DFT results

We ran r2SCAN on Ba6Ag5 (space group Immm, orthorhombic) and found that its ωp is 3.02 eV, its Fermi velocity vF (rms) is 3.74 ×10⁵ m/s, its ρ0λ product is 21.6 ×10⁻¹⁶ Ω m², its lowest plasma frequency ωp is 2.77 eV, its ħω_p (max) is 3.19 eV and its ρλ along the most favorable axis is 20.2 ×10⁻¹⁶ Ω m².
We ran r²SCAN+rVV10 on Sr2CdBr6 (space group P-3, trigonal) and found that its nearest-neighbour Cd–Br distance is 2.82 Å and its nearest-neighbour Sr–Br distance is 3.10 Å.
When Na3Sc(PO4)2 (space group C2/m) is calculated with r²SCAN shifted to the HSE06 gap, the principal index of refraction at λ = 589 nm with vibration direction 3° from c is 1.62, the refractive index along the b axis at 589 nm is 1.63 and the n(589 nm) nearly ⊥ bc is 1.64.
We ran r2SCAN on LuRhPo (space group F-43m) and found that its average atomic basin volume of lutetium from Bader analysis is 15.8 Å³, its average atomic basin volume of rhodium from Bader analysis is 23.3 Å³ and its average atomic basin volume of polonium from Bader analysis is 31.3 Å³.
We ran r2SCAN on BaMg3TiN4 (space group Cm, monoclinic) and found that its per-atom electron population of the occupied Ba(5p) states is 5.9, its VBM-referenced center of mass of the occupied Ba 5p partial DOS is -11.88 eV, its per-atom electron population of the occupied Ti(3d) states is 2.4, its VBM-referenced center of mass of the occupied Ti 3d partial DOS is -2.37 eV, its per-atom electron population of the occupied N(2p) states is 4.7 and its VBM-referenced center of mass of the occupied N 2p partial DOS is -1.70 eV.
We ran r2SCAN on Rh3PdGe4 (space group Pm, monoclinic) (remark: metallic, and in good metals electrons carry most of the heat) and found that its K/G is 2.22, its longitudinal elastic wave velocity (vl) is 5.28 km s⁻¹, its transverse sound velocity is 2.80 km s⁻¹, its Debye velocity is 3.13 km s⁻¹, its Debye characteristic temperature is 375 K and its lower limit of lattice thermal conductivity is 0.98 W/m·K.
When Hf4Ru5Ga (space group P4/mmm) is calculated with r2SCAN, the absorptive part ε2 of the interband dielectric function averaged from 800 to 2500 nm is 17.
When rubidium hexafluorouranate(IV) (Rb2UF6) (space group Immm, orthorhombic) is calculated with r²SCAN+U shifted to the HSE06 gap, the photon energy hν at the 1 per micron onset of direct absorption is 4.71 eV, the calculated absorption onset energy minus bandgap is 1.19 eV, the photon energy hν at the 10 per micron onset of direct absorption is 7.11 eV, the α at 589 nm (direct transitions only) is 0.00 per μm and the ideal PCE at 0.5 μm absorber thickness (direct transitions only) is 0.0 %.
We ran r2SCAN on Sr3Zn2Sn4 (space group C2/m, monoclinic) and found that its compression modulus is 41 GPa.
When Ba2CaAlSi2 (space group Ibam) is calculated with r2SCAN, the ωp is 1.79 eV, the Fermi velocity vF (rms) is 2.84 ×10⁵ m/s, the ρ0λ product is 46.9 ×10⁻¹⁶ Ω m², the lowest plasma frequency ωp is 1.45 eV, the ħω_p (max) is 2.03 eV and the ρλ along the most favorable axis is 38.3 ×10⁻¹⁶ Ω m².
We ran r2SCAN on MgPtCu4 (space group F-43m) and found that its CIELAB lightness L* is 83, its a* coordinate in CIELAB color space is -1, its CIELAB b* (+ yellow, − blue) is 0.00 and its CIELAB chroma C* is 1.
When La2Ag4Al5 (space group Immm, orthorhombic) is calculated with r2SCAN, the real permittivity ε′ at 633 nm is -1.3 and the Im(ε) at 633 nm is 22.
We ran r2SCAN on TiCoRh4Zn2 (space group P4/mmm, tetragonal) and found that its ωp is 2.02 eV, its Fermi velocity vF (rms) is 1.76 ×10⁵ m/s, its ρ0λ product is 26.2 ×10⁻¹⁶ Ω m², its lowest plasma frequency ωp is 1.61 eV, its ħω_p (max) is 2.20 eV and its ρλ along the most favorable axis is 22.3 ×10⁻¹⁶ Ω m².
We ran r2SCAN on MgZr2In5 (space group Pbam) and found that its N_4d(EF) of Zr in states/(eV·Zr atom) is 0.61, its N_5s(EF) of In in states/(eV·In atom) is 0.081 and its N_5p(EF) of In in states/(eV·In atom) is 0.17.
We ran r2SCAN on Y2Rh3CuGa4 (space group P-4m2, tetragonal) and found that its electric field gradient Vzz at Y is 5.63 ×10²¹ V/m², its Y quadrupolar asymmetry parameter ηQ is 0.00, its electric field gradient Vzz at Cu is 2.20 ×10²¹ V/m², its Cu quadrupolar asymmetry parameter ηQ is 0.00, its Cu NQCC (absolute value) is 11.7 MHz and its frequency of the uppermost Cu NQR line is 5.85 MHz.
When Li2SrUCl8 (space group Cmmm, orthorhombic) is calculated with r²SCAN+U, the nearest-neighbour Li–Cl distance is 2.37 Å, the nearest-neighbour U–Cl distance is 2.56 Å and the nearest-neighbour Sr–Cl distance is 2.83 Å.
We ran HSE06 on SrCeCuSe2S (space group Cmcm) and found that its calculated band gap Eg is 2.0 eV.
When AgAsSeS (space group Pm, monoclinic) is calculated with r2SCAN, the CIELAB lightness L* is 69, the a* coordinate in CIELAB color space is 0.00, the CIELAB b* (+ yellow, − blue) is 4 and the CIELAB chroma C* is 4.
We ran r2SCAN on Y3Co6Ga2 (space group Im-3m) and found that its N_4d(EF) of Y in states/(eV·Y atom) is 0.57, its N_3d(EF) of Co in states/(eV·Co atom) is 1.24, its N_4s(EF) of Ga in states/(eV·Ga atom) is 0.017 and its N_4p(EF) of Ga in states/(eV·Ga atom) is 0.43.
When Cd(NH3)2I2 (space group C2/m, monoclinic) is calculated with r²SCAN + spin-orbit coupling, the spin-splitting energy ΔE (VB) is 0.00 meV, the VB spin-splitting coefficient α is 0.00 eV Å, the CB spin splitting is 0.00 meV and the linear spin-splitting coefficient of the conduction band is 0.00 eV Å.
We ran r2SCAN on CdPtF6 (space group R-3, rhombohedral) and found that its hole effective mass in the ab plane is 6.1 m_e and its hole effective mass along [001] is 3.7 m_e.
We ran r2SCAN on Rb2YbP2O7 (space group C2/c) and found that its bulk resistivity times mean free path along the axis where the product is largest is 456 ×10⁻¹⁶ Ω m².
We ran r²SCAN+rVV10 on LiAlCr4Te8 (space group F-43m, cubic) and found that its elastic shear modulus is 23.8 GPa, its Young's modulus (Y) is 61.8 GPa, its lateral contraction ratio ν is 0.30, its crystal density is 5.64 g/cm³, its hydrostatic bulk modulus is 51.1 GPa and its universal anisotropy factor AU is 0.31.
When C13H19NO3 (space group P-1, triclinic) is calculated with r²SCAN+rVV10, the E_form is -0.3 eV per atom.